Computed values

- AlGaCs2Se4 (110) surface (#5): r2SCAN meta-GGA γ_surf 0.13 J m-2
- TiNbWBi (P4/nmm): r2SCAN meta-GGA enthalpy of formation -0.09 eV per atom